According to r²SCAN+rVV10 shifted to the HSE06 gap, CsZnScS<sub>3</sub> (space group Cmcm) has an absorption threshold for vertical transitions at α = 1 μm⁻¹ of 3.24 eV, a calculated optical absorption onset relative to E<sub>g</sub> of 0.06 eV, an absorption threshold for vertical transitions at α = 10 μm⁻¹ of 3.74 eV, a direct absorption coefficient at 589 nm of 0.00 per μm and an ideal solar cell efficiency for a 0.5 μm thick absorber with direct absorption only of 2.5 %.
According to r²SCAN shifted to the HSE06 gap, MnGa<sub>2</sub>Se<sub>3</sub>S (space group P1) has an absorption threshold for vertical transitions at α = 1 μm⁻¹ of 2.93 eV, a calculated optical absorption onset relative to E<sub>g</sub> of 0.09 eV, an absorption threshold for vertical transitions at α = 10 μm⁻¹ of 3.35 eV, a direct absorption coefficient at 589 nm of 0.00 per μm and an ideal solar cell efficiency for a 0.5 μm thick absorber with direct absorption only of 5.4 %.
At the r²SCAN shifted to the HSE06 gap with spin–orbit coupling level, Ba<sub>2</sub>SrPbS<sub>4</sub> (space group Imma) shows an absorption threshold for vertical transitions at α = 1 μm⁻¹ of 2.87 eV, a calculated optical absorption onset relative to E<sub>g</sub> of 0.04 eV, an absorption threshold for vertical transitions at α = 10 μm⁻¹ of 3.30 eV, a direct absorption coefficient at 589 nm of 0.00 per μm and an ideal solar cell efficiency for a 0.5 μm thick absorber with direct absorption only of 6.0 %.
At the r²SCAN+rVV10 shifted to the HSE06 gap level, C6H18N2O6P2 (space group P21/c) shows an absorption threshold for vertical transitions at α = 1 μm⁻¹ of 7.79 eV, a calculated optical absorption onset relative to E<sub>g</sub> of 0.34 eV, an absorption threshold for vertical transitions at α = 10 μm⁻¹ of 8.21 eV, a direct absorption coefficient at 589 nm of 0.00 per μm and an ideal solar cell efficiency for a 0.5 μm thick absorber with direct absorption only of 0.0 %.
According to r²SCAN shifted to the HSE06 gap, PbBi<sub>2</sub>F<sub>8</sub> (space group C2/m) has an absorption threshold for vertical transitions at α = 1 μm⁻¹ of 5.93 eV, a calculated optical absorption onset relative to E<sub>g</sub> of 0.20 eV, an absorption threshold for vertical transitions at α = 10 μm⁻¹ of 6.19 eV, a direct absorption coefficient at 589 nm of 0.00 per μm and an ideal solar cell efficiency for a 0.5 μm thick absorber with direct absorption only of 0.0 %.
At the r²SCAN+rVV10 shifted to the HSE06 gap level, K5TlCl6 (space group C2/m) shows an absorption threshold for vertical transitions at α = 1 μm⁻¹ of 5.53 eV, a calculated optical absorption onset relative to E<sub>g</sub> of 0.02 eV, an absorption threshold for vertical transitions at α = 10 μm⁻¹ of 5.76 eV, a direct absorption coefficient at 589 nm of 0.00 per μm and an ideal solar cell efficiency for a 0.5 μm thick absorber with direct absorption only of 0.0 %.
According to r²SCAN shifted to the HSE06 gap, BaSi2O5 (space group Pnma) has an absorption threshold for vertical transitions at α = 1 μm⁻¹ of 6.96 eV, a calculated optical absorption onset relative to E<sub>g</sub> of 0.35 eV, an absorption threshold for vertical transitions at α = 10 μm⁻¹ of 8.15 eV, a direct absorption coefficient at 589 nm of 0.00 per μm and an ideal solar cell efficiency for a 0.5 μm thick absorber with direct absorption only of 0.0 %.
At the r²SCAN+rVV10 shifted to the HSE06 gap level, KNF5 (space group C2/m) shows an absorption threshold for vertical transitions at α = 1 μm⁻¹ of 4.46 eV, a calculated optical absorption onset relative to E<sub>g</sub> of 0.06 eV, an absorption threshold for vertical transitions at α = 10 μm⁻¹ of 4.68 eV, a direct absorption coefficient at 589 nm of 0.00 per μm and an ideal solar cell efficiency for a 0.5 μm thick absorber with direct absorption only of 0.0 %.
At the r²SCAN shifted to the HSE06 gap level, MgGe(PO<sub>4</sub>)<sub>2</sub> (space group C2/m) shows an absorption threshold for vertical transitions at α = 1 μm⁻¹ of 6.23 eV, a calculated optical absorption onset relative to E<sub>g</sub> of 0.71 eV, an absorption threshold for vertical transitions at α = 10 μm⁻¹ of 7.25 eV, a direct absorption coefficient at 589 nm of 0.00 per μm and an ideal solar cell efficiency for a 0.5 μm thick absorber with direct absorption only of 0.0 %.
According to r²SCAN shifted to the HSE06 gap, FrPbF3 (space group R3c) has an absorption threshold for vertical transitions at α = 1 μm⁻¹ of 4.47 eV, a calculated optical absorption onset relative to E<sub>g</sub> of 0.01 eV, an absorption threshold for vertical transitions at α = 10 μm⁻¹ of 5.10 eV, a direct absorption coefficient at 589 nm of 0.00 per μm and an ideal solar cell efficiency for a 0.5 μm thick absorber with direct absorption only of 0.0 %.
According to r²SCAN+rVV10 shifted to the HSE06 gap, Pb6LaO7Br (space group Cmcm) has an absorption threshold for vertical transitions at α = 1 μm⁻¹ of 3.04 eV, a calculated optical absorption onset relative to E<sub>g</sub> of 0.36 eV, an absorption threshold for vertical transitions at α = 10 μm⁻¹ of 3.54 eV, a direct absorption coefficient at 589 nm of 0.00 per μm and an ideal solar cell efficiency for a 0.5 μm thick absorber with direct absorption only of 3.7 %.
At the r²SCAN+rVV10 shifted to the HSE06 gap level, KTl3Cl4 (space group Cmmm) shows an absorption threshold for vertical transitions at α = 1 μm⁻¹ of 3.28 eV, a calculated optical absorption onset relative to E<sub>g</sub> of 0.08 eV, an absorption threshold for vertical transitions at α = 10 μm⁻¹ of 4.30 eV, a direct absorption coefficient at 589 nm of 0.00 per μm and an ideal solar cell efficiency for a 0.5 μm thick absorber with direct absorption only of 2.2 %.
At the r²SCAN shifted to the HSE06 gap level, Rb<sub>2</sub>Zn<sub>2</sub>O<sub>3</sub> (space group C2/m) shows an absorption threshold for vertical transitions at α = 1 μm⁻¹ of 3.12 eV, a calculated optical absorption onset relative to E<sub>g</sub> of 0.05 eV, an absorption threshold for vertical transitions at α = 10 μm⁻¹ of 4.27 eV, a direct absorption coefficient at 589 nm of 0.00 per μm and an ideal solar cell efficiency for a 0.5 μm thick absorber with direct absorption only of 3.3 %.
According to r²SCAN+rVV10 shifted to the HSE06 gap, RbNbH<sub>2</sub>Cl<sub>8</sub> (space group P-1) has an absorption threshold for vertical transitions at α = 1 μm⁻¹ of 3.48 eV, a calculated optical absorption onset relative to E<sub>g</sub> of 0.07 eV, an absorption threshold for vertical transitions at α = 10 μm⁻¹ of 3.61 eV, a direct absorption coefficient at 589 nm of 0.00 per μm and an ideal solar cell efficiency for a 0.5 μm thick absorber with direct absorption only of 1.3 %.
According to r²SCAN+U shifted to the HSE06 gap, iron(II) diphosphate (Fe<sub>2</sub>P<sub>2</sub>O<sub>7</sub>) (space group P2<sub>1</sub>/c) has an absorption threshold for vertical transitions at α = 1 μm⁻¹ of 4.17 eV, a calculated optical absorption onset relative to E<sub>g</sub> of 0.05 eV, an absorption threshold for vertical transitions at α = 10 μm⁻¹ of 6.49 eV, a direct absorption coefficient at 589 nm of 0.00 per μm and an ideal solar cell efficiency for a 0.5 μm thick absorber with direct absorption only of 0.0 %.
At the r²SCAN+U shifted to the HSE06 gap level, NiMnCr<sub>2</sub>O<sub>6</sub> (space group R3) shows an absorption threshold for vertical transitions at α = 1 μm⁻¹ of 2.99 eV, a calculated optical absorption onset relative to E<sub>g</sub> of 0.04 eV, an absorption threshold for vertical transitions at α = 10 μm⁻¹ of 3.08 eV, a direct absorption coefficient at 589 nm of 0.00 per μm and an ideal solar cell efficiency for a 0.5 μm thick absorber with direct absorption only of 4.6 %.
According to r²SCAN shifted to the HSE06 gap, Rb2ZnPt2O6 (space group C2/m) has an absorption threshold for vertical transitions at α = 1 μm⁻¹ of 3.70 eV, a calculated optical absorption onset relative to E<sub>g</sub> of 0.10 eV, an absorption threshold for vertical transitions at α = 10 μm⁻¹ of 4.12 eV, a direct absorption coefficient at 589 nm of 0.00 per μm and an ideal solar cell efficiency for a 0.5 μm thick absorber with direct absorption only of 0.5 %.
At the r²SCAN shifted to the HSE06 gap level, Na<sub>5</sub>CaH<sub>7</sub> (space group Cmcm) shows an absorption threshold for vertical transitions at α = 1 μm⁻¹ of 4.91 eV, a calculated optical absorption onset relative to E<sub>g</sub> of 0.72 eV, an absorption threshold for vertical transitions at α = 10 μm⁻¹ of 5.45 eV, a direct absorption coefficient at 589 nm of 0.00 per μm and an ideal solar cell efficiency for a 0.5 μm thick absorber with direct absorption only of 0.0 %.
At the r²SCAN shifted to the HSE06 gap level, Na<sub>2</sub>CuCl<sub>4</sub> (space group C2/m) shows an absorption threshold for vertical transitions at α = 1 μm⁻¹ of 3.16 eV, a calculated optical absorption onset relative to E<sub>g</sub> of 0.15 eV, an absorption threshold for vertical transitions at α = 10 μm⁻¹ of 4.27 eV, a direct absorption coefficient at 589 nm of 0.00 per μm and an ideal solar cell efficiency for a 0.5 μm thick absorber with direct absorption only of 2.6 %.
According to r²SCAN+U shifted to the HSE06 gap, TlFeF<sub>6</sub> (space group P-31c) has an absorption threshold for vertical transitions at α = 1 μm⁻¹ of 4.89 eV, a calculated optical absorption onset relative to E<sub>g</sub> of 0.39 eV, an absorption threshold for vertical transitions at α = 10 μm⁻¹ of 5.25 eV, a direct absorption coefficient at 589 nm of 0.00 per μm and an ideal solar cell efficiency for a 0.5 μm thick absorber with direct absorption only of 0.0 %.
At the r²SCAN+rVV10 shifted to the HSE06 gap level, C<sub>10</sub>H<sub>11</sub>NO<sub>4</sub> (space group P-1) shows an absorption threshold for vertical transitions at α = 1 μm⁻¹ of 3.88 eV, a calculated optical absorption onset relative to E<sub>g</sub> of 0.19 eV, an absorption threshold for vertical transitions at α = 10 μm⁻¹ of 3.88 eV, a direct absorption coefficient at 589 nm of 0.00 per μm and an ideal solar cell efficiency for a 0.5 μm thick absorber with direct absorption only of 0.1 %.
At the r²SCAN+U shifted to the HSE06 gap level, KMgVF<sub>6</sub> (space group Imma) shows an absorption threshold for vertical transitions at α = 1 μm⁻¹ of 6.37 eV, a calculated optical absorption onset relative to E<sub>g</sub> of 2.62 eV, an absorption threshold for vertical transitions at α = 10 μm⁻¹ of 6.42 eV, a direct absorption coefficient at 589 nm of 0.00 per μm and an ideal solar cell efficiency for a 0.5 μm thick absorber with direct absorption only of 0.0 %.
According to r²SCAN+rVV10 shifted to the HSE06 gap, PbVF<sub>7</sub> (space group P-1) has an absorption threshold for vertical transitions at α = 1 μm⁻¹ of 3.19 eV, a calculated optical absorption onset relative to E<sub>g</sub> of 0.06 eV, an absorption threshold for vertical transitions at α = 10 μm⁻¹ of 3.31 eV, a direct absorption coefficient at 589 nm of 0.00 per μm and an ideal solar cell efficiency for a 0.5 μm thick absorber with direct absorption only of 2.8 %.
According to r²SCAN shifted to the HSE06 gap, Ba<sub>4</sub>AgAuO<sub>6</sub> (space group Cmcm) has an absorption threshold for vertical transitions at α = 1 μm⁻¹ of 3.17 eV, a calculated optical absorption onset relative to E<sub>g</sub> of 0.10 eV, an absorption threshold for vertical transitions at α = 10 μm⁻¹ of 3.31 eV, a direct absorption coefficient at 589 nm of 0.00 per μm and an ideal solar cell efficiency for a 0.5 μm thick absorber with direct absorption only of 2.9 %.